- α-cristobalite SiO2(101) slab bearing 4.9 single silanols (≡Si-OH) per square nanometer of surface, band of the symmetric Mo-Cl stretch of Cl bonded to Mo (one mode per cell) at the reacting site before the step O-MoCl4* + AlEt3 → O-MoEtCl3* + AlEt2Cl (earlier: MoCl5 binds at O-H and loses Cl as HCl), 1.6 nm² cell: DFT-PBEsol (remark: such values missed their lab check in r2SCAN+rVV10) ω_harm 404 cm⁻¹